Compound & Space group & System & Method & Remark & Result & observed \\
\hline
MgCd$_4$Se$_2$Te$_3$ & Cm & - & MACE-MPA-0+D3(BJ) (machine-learned potential) & - & lowest zone-center optical phonon frequency (negative if imaginary) 29.37 1/cm & - \\
NiCuAl$_2$ intermetallic & R3m & (11$\bar{2}$0) slab, 5.5 Å film & r²SCAN+rVV10 & - & calculated band gap 0.00 eV & - \\
AlB2-type CrB2 & P6/mmm & (10-11) surface, 5.8 Å film & HSE06 hybrid DFT & doubtful & electron work function 4.90 eV & CrB2 (hexagonal, P6/mmm): work function = 3.4 eV \\
NbMo$_3$S$_3$Se$_5$ & Cm & Bi incorporated on the S sublattice (BiS) (next to 2 Mo and 1 Nb), 1 in 6 & DFT-LDA & doubtful: the average over energy may be far from the value at the Fermi level itself, and can even change the other way & density of states within about 0.4 eV of the Fermi energy 0.285 states/eV per atom & - \\
TaRh$_3$ intermetallic & P6$_3$/mmc & (0001) slab, 13.3 Å film & HSE06 hybrid DFT & - & calculated band gap 0.00 eV & - \\
TiPdSi & P-62m & (10-10) surface, 14.7 Å film & DFT (PBEsol) & - & density of states within about 0.2 eV of the Fermi energy 0.821 states/eV per atom & - \\
tin oxide Sn$_5$O$_6$ & P2$_1$/c & N incorporated on the O sublattice (NO) (site 3 of 3), 4.17% N & optB86b-vdW & doubtful: the moment doesn't fit the electron count, so bands are partly filled on this k-mesh & calculated width of the largest electronic gap close to E$_F$ 1.195 eV; calculated highest occupied to lowest unoccupied eigenvalue gap 0.000 eV & - \\
Ti$_2$NbMo$_3$ intermetallic & Amm2 & (010) slab, 6.5 Å film & HSE06 hybrid DFT & - & density of states within about 0.2 eV of the Fermi energy 0.856 states/eV per atom & - \\
Mg$_3$YCu$_8$ intermetallic & Cm & neutral Mg on the Cu site (MgCu) (site 4 of 4), 36-atom cell, from the pure elements & r2SCAN meta-GGA & - & defect formation enthalpy ΔH$_f$ 0.50 eV & - \\
Ca$_2$Au$_3$Zn$_6$ intermetallic & P$\bar{6}$2m & (10$\bar{1}$0) slab, 6.6 Å film & PET-OMat-S (machine-learned potential) & - & surface energy per unit area 0.77 J m-2 & - \\
titanium vanadium oxide TiVO$_4$ & I4$_1$md & (110) slab, 11.4 Å film & DFT-LDA & - & electron work function 5.91 eV & - \\
MgHf$_2$Ga$_9$ intermetallic & P4/mmm & Zr incorporated on the Hf sublattice (ZrHf), 1 in 8 & DFT (PBEsol) & - & density of states within about 0.4 eV of the Fermi energy 0.385 states/eV per atom & - \\
zinc-blende aluminum phosphide & - & - & DFT (PBEsol) & - & static ε$_r$ 10.5 & static permittivity = 9.8 (300 K) \\
CsRbMg2P2 & P4mm & - & PET-OMat-S (machine-learned potential) & - & mixing enthalpy with respect to P4/nmm CsMgP and P4/nmm RbMgP 2.627 meV per atom & - \\
Ca$_2$LuSbO$_6$ & R$\bar{3}$ & - & r²SCAN+D4 & - & hole effective mass (harmonic mean over directions) 1.642 m_e & - \\
titanium silicide Ti$_5$Si$_4$ & P4$_1$2$_1$2 & Zr incorporated on the Ti sublattice (ZrTi) (14-fold site), 1 in 20 & DFT (PBEsol) & - & density of states within about 0.4 eV of the Fermi energy 0.624 states/eV per atom & - \\
magnesium scandium tin nitride MgSc$_6$SnN$_8$ & P$\bar{4}$2m & neutral vacant N site (VN) (next to 1 Mg and 3 Sc), 32-atom cell, from the pure elements & DFT (PBEsol) & doubtful & defect formation enthalpy ΔH$_f$ 3.75 eV & - \\
Ga$_7$As$_5$Sb$_2$ & P1 & neutral As on the Sb site (AsSb) (site 2 of 2), 28-atom cell, from the pure elements & AM05 & doubtful: it includes the strain energy of another functional's geometry & defect formation enthalpy ΔH$_f$ -0.43 eV & - \\
YMn2B2 (100) surface & I4/mmm, tetragonal & 6.9 Å film & DFT (PBEsol) & - & electron work function 3.89 eV & - \\
(111)-oriented L12 TiIr$_3$ surface & - & 8.9 Å film & r²SCAN+rVV10 & - & electron work function 5.13 eV & - \\
palladium tin antimonide Pd$_{14}$SnSb & P4/mmm & neutral Sn on the Pd site (SnPd) (site 4 of 5), 32-atom cell, from the pure elements & MACE-MPA-0 (machine-learned potential) & - & defect formation enthalpy ΔH$_f$ -2.12 eV & - \\
calcium bismuth fluoride Ca$_2$BiF & P4/nmm & - & HSE06 hybrid DFT & - & cell volume per atom 24.4 A^3/atom & - \\
uranium copper oxide UCuO$_4$ & P2$_1$/c & (010) slab, 9.9 Å film & DFT-LDA & doubtful: it includes the strain energy of another functional's geometry & surface energy per unit area 1.13 J m-2 & - \\
potassium barium molybdenum telluride KBaMo$_6$Te$_6$ & P$\bar{6}$ & - & optB86b-vdW & doubtful: it includes the strain energy of another functional's geometry & mixing enthalpy with respect to P63/m BaMo$_3$Te$_3$ and P63/m KMo$_3$Te$_3$ -6.301 meV per atom & - \\
titanium iron sulfide Ti$_3$FeS$_6$ & P$\bar{3}$1c & neutral Ti self-interstitial (Ti$_{i}$), 40-atom cell & r2SCAN meta-GGA & doubtful & maximum atomic displacement in the host lattice 0.148 angstrom & - \\
hafnium copper germanide Hf$_2$CuGe$_2$ & C2/m & (010) slab, 3.8 Å film & HSE06 hybrid DFT & - & density of states within about 0.2 eV of the Fermi energy 0.467 states/eV per atom & - \\
niobium diselenide & P6$_3$/mmc & - & r²SCAN+D3(BJ) & - & unit-cell edge length a 3.470 angstrom; lattice constant c 24.98 angstrom & a = 3.44, c = 25.24 Å (4H, phase reported at Nb excess x 0.05-0.17) \\
KFeAs & P4/nmm & - & DFT (PBEsol) & - & cell volume per atom 25.4 A^3/atom & - \\
MnFe$_2$Co$_2$ intermetallic & Fmmm & - & r2SCAN meta-GGA & - & formation energy per atom 0.01 eV atom⁻¹ & - \\
lanthanum palladium platinum antimonide La$_2$Pd$_3$Pt$_9$Sb$_2$ & I4/mmm & - & PET-MAD-S 1.6 (machine-learned potential) & - & bulk modulus B$_0$ 152 GPa & - \\
ZrTe & - & Se substituting for Te in a sheet, 1 in 18 & DFT (PBEsol) & doubtful & substitution energy E$_{sub}$ -0.73 eV & - \\
Zr$_2$N$_2$Se & P6$_3$/mmc & Ge incorporated on the N sublattice (GeN), 1 in 16 & DFT-LDA & - & calculated width of the largest electronic gap close to E$_F$ 0.442 eV; calculated highest occupied to lowest unoccupied eigenvalue gap 0.000 eV & - \\